First-principles data

With DFT-r2SCAN, we obtain for the (311) surface of Au5Ca (space group F-43m, no. 216) a specific surface energy of 0.91 J/m².
Calculations on Ca3As2O6 (space group R-3, no. 148) with DFT-r2SCAN yield a κ_lat along the a axis at 300 K from the phonon Boltzmann equation in r2SCAN of 4.51 W/mK, a lattice thermal conductivity along the b axis at 300 K (BTE, r2SCAN) of 4.51 W/mK, a phonon thermal conductivity along the c axis at 300 K from r2SCAN Boltzmann transport calculations of 3.74 W/mK, a cutoff MFP giving half of the total lattice thermal conductivity at 300 K by the BTE with the r2SCAN meta-GGA of 22.6 nm, a Tr(κ_L)/3 of the isotopically pure material at 300 K (BTE, r2SCAN functional) of 4.26 W/mK and a four-phonon scattering fraction for heat-carrying modes at 300 K from the Boltzmann transport equation with r2SCAN of 5.1 %.
Calculations on TaS2 (space group P63/mmc) with DFT-r2SCAN yield a bulk elastic modulus of 40 GPa.
Calculations on NbZr5N5H2 (space group R3m, no. 160) with DFT-r2SCAN yield a D_calc of 7.13 g cm⁻³, a signed distance to the hull of all other phases (positive above) of 38 meV per atom, an E_coh of 6.41 eV atom⁻¹ and a DOS at the Fermi level of 0.34 per eV per atom.
With r²SCAN with the coupling to phonons, we obtain for Ir3Nb2Zr3 (space group P63/mcm, no. 193) an electronic heat capacity coefficient γ_el (r2SCAN functional) of 23.58 mJ/(mol K²).
With HISS, we obtain for HgSrSiS4 (space group Pnn2, no. 34) a computed E_g (HISS) of 3.39 eV and a computed excess of the smallest direct bandgap over the fundamental bandgap at the HISS level of 0.17 eV.
Calculations on SnBaP2 (space group I-42d, no. 122) (temperature: 600, bands: hse06, carriers: electrons, doping: 19) with phonons at Γ and the response to a field (r²SCAN+rVV10) yield a static dielectric constant used in AMSET of 17.9 and an effective POP energy of 24 meV.
Calculations on Zn3MoN4 (space group Pmn21) with DFT-r2SCAN yield an ε_∞ (r2SCAN) of 7.04.
With PBE0, we obtain for Ba3Bi4O12 (space group P4/mmm) an average volume per atom of 16.2 A^3/atom.
With r²SCAN+U, we obtain for Mn2HF3 (space group C2/m, no. 12) a shear modulus μ of 27 GPa and a Young's modulus (Y) of 73 GPa.
With DFT-r2SCAN, we obtain for the (10-12) surface of WScC2 (space group P63/mmc, no. 194) (same orientation, cut at a different position) a vacuum work function of 4.14 eV.
Calculations on CdCu2GeTe2Se2 (space group C2, no. 5) with HSE06+D3 yield a ΔE_f of -0.30 eV atom⁻¹.